ZrTiTa2N4 (Pmm2), Pb substituting for Ti, 1 in 4 | HSE06 | mean density of states in a window of roughly ±0.4 eV centred on EF 0.263 states/eV per atom
Sn2S3Se (P-1), sheet, 2 layers | r2SCAN+D3(BJ) | electron affinity 5.35 eV
RhTa (P2₁/m), substitutional W on the Ta site, on 1 of 16 sublattice sites | r2SCAN | cell parameter a 2.825 Å | unit-cell parameter b 4.579 Å | lattice parameter c 4.892 Å | ⟨d⟩ from the doped site to its 12 NNs 2.816 Å | ΔV_atom/V_atom -0.449 %
Zn₃Sc₂Si (Fmmm) | r2SCAN | calculated E_gap 0.00 eV
2H delafossite AlAgO₂, substitutional Pb on the Ag site, on 1 of 8 sublattice sites | HSE06 | calculated E_gap (HOMO-LUMO) 0.000 eV
InOsBa₂O₆ (Fm-3m), substitutional La on the Ba site, on 1 of 8 sublattice sites | PBEsol (remark: not the ground state; doubtful: two programs disagree under PBEsol) | substitution energy E_sub -0.98 eV
YPd2Au8, (100) film, about 7 Å thick (on the ordered crystal's own axes) | rev-vdW-DF2 | workfunction 5.06 eV
W₃NbS₅Te₃ (P3m1), substitutional Cl on the Te site (site 1 of 3), on 1 of 12 sublattice sites | r2SCAN (remark: doubtful: the cells may differ in a second way, such as a distortion that only some of them made, so their differences needn't come from the stated change) | mean density of states in a window of roughly ±0.4 eV centred on EF 0.286 states/eV per atom
BeGeN₂ (Pna2₁), (010) surface plane, t_film = 11.8 Å | PBEsol | IP 6.10 eV
BaAg2InSe4 (I-42m) | HISS | calculated E_gap 0.00 eV
Pt₅Rh₂Mo₂ (C2/m) | r2SCAN+SOC | mean density of states in a window of roughly ±0.2 eV centred on EF 0.834 states/eV per atom
GaRh₆Cr (P4/mmm), neutral Ga vacancy defect, supercell size: 32 atoms, reference: pure elements | r2SCAN | ΔEf 3.30 eV
Ga₆In₂AsSb₇ (Cm), neutral Ga vacancy defect (site 4 of 6), supercell of 48 atoms | r2SCAN | calculated E_gap (HOMO-LUMO) 0.000 eV
Be₄RbAs₃ (P4/mmm), neutral Be vacancy defect, supercell size: 32 atoms, reference: pure elements | LDA (remark: doubtful: it includes the strain energy of another functional's geometry) | ΔEf 0.96 eV
LaLi₂NaP₂ (P-3m1), (11-20) surface plane, t_film = 6.4 Å | PET-OMat-S+D3(BJ) (machine-learned potential) | surface energy per unit area 1.20 J/m^2
NiPt₄Fe₄Mn (P4mm) | SevenNet-0 (machine-learned potential) (remark: not the ground state) | elastic modulus C44 87.10 GPa | Poisson's ratio (Hill) 0.289
VMg₂O₃ (C2/m), neutral antisite vanadium on the Mg sublattice, supercell of 48 atoms | HSE06 | maximum local spin moment 2.291 μB
NiCuYBaO₅ (P4mm), neutral O interstitial, supercell of 36 atoms | HSE06 | mean density of states in a window of roughly ±0.4 eV centred on EF 0.172 states/eV per atom
TeSe₂ (C2), free-standing 2D crystal, 3 monolayers | HISS | IP 5.86 eV
ScPt5 (P6/mmm) | r2SCAN | mean density of states in a window of roughly ±0.4 eV centred on EF 0.689 states/eV per atom
Cu₄Ba₃Sb₄ (C2/m) | HSE06 | calculated E_gap 0.00 eV
Al₂Ti₆O (P-3m1), (0001) surface plane, t_film = 9.3 Å | GAM (remark: doubtful: it includes the strain energy of another functional's geometry) | surface energy per unit area 2.77 J/m^2
In₆TiSc₅ (Immm), (001) surface plane, t_film = 13.3 Å | HISS | magnetic moment per atom 0.25 Bohr magnetons per atom
alpha-Ta2C (P-3m1), Rh substituting for Ta, 1 in 18 | r2SCAN | cell parameter a 3.104 Å | lattice parameter c 4.917 Å | ⟨d⟩ from the doped site to its 3 NNs 2.231 Å | ΔV_atom/V_atom -0.871 %